We ran r²SCAN on Rh2Ir2Si3As in Pc, No. 7 and found that its magnetic moment per atom is 0.00 μ_B/atom.
We ran r²SCAN on La4Ni3Pt in Pmm2, No. 25 and found that its magnetic moment per atom is 0.00 μ_B/atom.
When NiSc2O4 in P4122, No. 91 is calculated with r²SCAN+U, the magnetic moment per atom is 0.00 μ_B/atom.
When Cs3Zr7BCl20 in R-3c is calculated with r²SCAN+rVV10, the magnetic moment per atom is 0.00 μ_B/atom.
When NiPd5Pt2 in P4/mmm is calculated with r²SCAN, the magnetic moment per atom is 0.46 μ_B/atom.
We ran r²SCAN+rVV10 on Rb4Y2CdHfO8 in C2/m, No. 12 and found that its magnetic moment per atom is 0.00 μ_B/atom.
We ran HSEsol on BiCu16Hg7InSi7Te32 in P-42m, No. 111 and found that its magnetic moment per atom is 0.00 μ_B/atom.
We ran r²SCAN on PdGeTeO6 in P312, No. 149 and found that its magnetic moment per atom is 0.00 μ_B/atom.
When Sc4Zr3Pt8 in Pm-3m, No. 221 is calculated with r²SCAN, the magnetic moment per atom is 0.00 μ_B/atom.
When CsBaAu3 in Pmma, No. 51 is calculated with r²SCAN, the magnetic moment per atom is 0.00 μ_B/atom.
When Ba2MgTeO6 in Fm-3m is calculated with r²SCAN, the magnetic moment per atom is 0.00 μ_B/atom.
We ran r²SCAN+rVV10 on CsZn4Ga5Se12 in P1, No. 1 and found that its magnetic moment per atom is 0.00 μ_B/atom.
We ran r²SCAN+rVV10 on Ga3SbCl6 in P21, No. 4 and found that its magnetic moment per atom is 0.00 μ_B/atom.
When TlTi4V2O4N4 in P21, No. 4 is calculated with r²SCAN, the magnetic moment per atom is 0.00 μ_B/atom.
We ran r²SCAN on LiAlSi2As4 in I-4, No. 82 and found that its magnetic moment per atom is 0.00 μ_B/atom.
We ran HSE06 on α-Ga4GeO8 and found that its magnetic moment per atom is 0.00 μ_B/atom.
When SrCoSi in P4/nmm is calculated with r²SCAN, the magnetic moment per atom is 0.00 μ_B/atom.
We ran r²SCAN on Li2Ag11Te2 in P-3, No. 147 and found that its magnetic moment per atom is 0.00 μ_B/atom.
We ran r²SCAN on CaNiSb in Pnma and found that its magnetic moment per atom is 0.00 μ_B/atom.
When AuIn31P31I in R3m, No. 160 is calculated with r²SCAN+rVV10, the magnetic moment per atom is 0.00 μ_B/atom.
We ran r²SCAN on Ti2ZnO in Cmcm, No. 63 (remark: the magnetic order is undecided) and found that its magnetic moment per atom is 0.00 μ_B/atom.
When NaBa31Ti7PN32 in P1, No. 1 is calculated with r²SCANh, the magnetic moment per atom is 0.00 μ_B/atom.
We ran r²SCAN on TlAlO2 in R32, No. 155 and found that its magnetic moment per atom is 0.00 μ_B/atom.
We ran r²SCAN on Y5Rh4 in Pnma, No. 62 and found that its magnetic moment per atom is 0.00 μ_B/atom.